Computed values

Formula	Case	Functional	Remark	Result
α-cristobalite SiO$_2$(101) surface with 4.9 single silanol groups/nm²	reaction O-H* + GeCl4 + NMe3 → O-GeCl3* + NMe3·HCl (first ligand exchange), 1.63 nm² surface cell	r²SCAN+rVV10	this method missed its lab check on barriers	activation barrier (from the adsorbed state) 0.60 eV; transition-state energy (relative to the separated reactants) -0.82 eV; reverse barrier (from an intermediate) 1.05 eV; overall barrier (largest rise from any state to a later one, desorption included) 1.30 eV
Ge(001)-(2×1) with all other surface sites capped by H	reaction CH3* + H* → CH4(g) (recombinative desorption) at facing atoms of two dimer rows (Ge-CH3 and Ge-H), surface cell area 2.56 nm²	r²SCAN+rVV10	this method missed its lab check on barriers	activation barrier 2.26 eV; reverse barrier (from the adsorbed products) 1.07 eV